First-principles data

formula, system, theory, remark, result
F on O's site in amorphous In-Zn oxide (In:Zn = 2:1), "at an O site originally bonded to Zn at 1.89 Å, Zn at 1.98 Å, In at 2.15 Å, In at 2.18 Å", HSE06, a learned potential made the glass; not checked against measurements; one site in one model; includes a lasting rearrangement of the glass, "ΔE_rxn of O vacancy filling (½F2 reference, charge +2 → +1, EF = EC, negative when favored) -3.63 eV"
"fluorine incorporated in place of oxygen in an amorphous oxide of In, Ga and Zn in the atomic ratio 4:1:1", "O site, first-shell In at 2.05, 2.18, 2.26 and 2.46 Å in the undefected cell", DD-PBE0, a learned potential made the glass; not checked against measurements; one site in one model, "ΔE_rxn of O vacancy filling (½F2 reference, charge +2 → +1, EF = EC, negative when favored) -3.88 eV"
fluorine substituting for oxygen in amorphous gallium zinc oxide with Ga:Zn = 5:1, "O site, d(Ga–O) = 1.81, 1.92 Å and d(Zn–O) = 2.02 Å in the defect-free cell", DD-PBE0, a learned potential made the glass; not checked against measurements; one site in one model, "ΔE_rxn of O vacancy filling (½F2 reference, charge 0 → +1, EF = EC, negative when favored) -3.26 eV; ΔE_rxn of O vacancy filling (½F2 reference, charge +2 → +1, EF = EC, negative when favored) -5.74 eV"
"chlorine incorporated in place of oxygen in an amorphous oxide of In, Ga and Zn in the atomic ratio 3:2:1", O site originally coordinated by two Ga at 1.88 and 1.89 Å and two In at 2.25 and 2.29 Å, r²SCAN, a learned potential made the glass; not checked against measurements; one site in one model; includes a lasting rearrangement of the glass, "ΔE_rxn of O vacancy filling (½Cl2 reference, charge 0 → +1, EF = EC, negative when favored) -1.97 eV; ΔE_rxn of O vacancy filling (½Cl2 reference, charge +2 → +1, EF = EC, negative when favored) -2.05 eV"
nitrogen substituting for oxygen in amorphous indium zinc oxide with In:Zn = 1:1, averaged over sites, r²SCAN, "a learned potential made the glass; not checked against measurements, and a related check on crystals missed; the sites that gave a value needn't be typical", "ΔE_rxn of O vacancy filling (½N2 reference, charge 0 → -1, EF = EC, negative when favored) 1.05 eV"
"chlorine incorporated in place of oxygen in an amorphous oxide of In, Ga and Zn in the atomic ratio 3:1:1", "original O-site coordination: 1 Ga + 2 In at 1.83, 2.07 and 2.20 Å, respectively", DD-PBE0, a learned potential made the glass; not checked against measurements; one site in one model; includes a lasting rearrangement of the glass, "ΔE_rxn of O vacancy filling (½Cl2 reference, charge 0 → +1, EF = EC, negative when favored) -1.83 eV; ΔE_rxn of O vacancy filling (½Cl2 reference, charge +2 → +1, EF = EC, negative when favored) -2.66 eV"
amorphous InGaZnO4 (quenching rate = 270 K/ps) with one O atom replaced by Cl, "oxygen site, nearest neighbors in the defect-free cell: Ga 1.84 Å, Zn 2.05 Å, In 2.14 Å, Zn 2.18 Å", HISS, a learned potential made the glass; not checked against measurements; one site in one model; includes a lasting rearrangement of the glass, "ΔE_rxn of O vacancy filling (½Cl2 reference, charge 0 → +1, EF = EC, negative when favored) -1.73 eV; ΔE_rxn of O vacancy filling (½Cl2 reference, charge +2 → +1, EF = EC, negative when favored) -3.46 eV"